DFT results

With HSE06, we obtain for YGa2InN4 (space group P2/m, monoclinic) a computed electronic band gap of 1.31 eV.

With rev-vdW-DF2, we obtain for ordered MoS0.5Se0.5Te (space group P3m1, trigonal) a computed electronic band gap of 0.25 eV.

With revPBE, we obtain for ordered PbZr0.5Ti0.5O3 (space group P4/mmm, tetragonal) (external pressure of 5 GPa) a computed electronic band gap of 2.34 eV.

With LDA, we obtain for ordered Zr0.75Ti0.25N (space group R-3m, rhombohedral) (ε_biax = -3% in the (0001) plane) a computed electronic band gap of 0.00 eV.